Computed values

We ran r²SCAN on a freestanding 1.19 nm (111) film of gold (Fm$\bar{3}$m) (thickness of 5 atomic planes) (remark: not checked against measurements) and found that its energy ΔE above the bulk crystalline phase (T = 0 K) is 0.160 eV atom⁻¹ and its (E − E$_{bulk}$)/A at 0 K (A the nominal surface area) is 0.87 J/m2. We ran RPBE on rescaled r2SCAN geometries on a freestanding [111]-oriented nanowire, 0.8 nm in diameter, of rhodium metal (Fm$\bar{3}$m) (24 atoms/cell) (remark: not checked against measurements) and found that its energy ΔE above the bulk crystalline phase (T = 0 K) is 0.979 eV atom⁻¹ and its (E − E$_{bulk}$)/A at 0 K (A the nominal surface area) is 2.22 J/m2.